Computed values

* monoclinic In2MoO5 [P21/c]: r2SCAN+U cell volume per atom 12.1 Å³ per atom
* triclinic MnAl2Sn [P-1]: DFT-r2SCAN cell volume per atom 19.6 Å³ per atom
* AlRuVO5 [P21/c]: r2SCAN+U cell volume per atom 9.7 Å³ per atom
* cubic Cr3FeNiSiC [F-43m]: DFT-r2SCAN cell volume per atom 10.9 Å³ per atom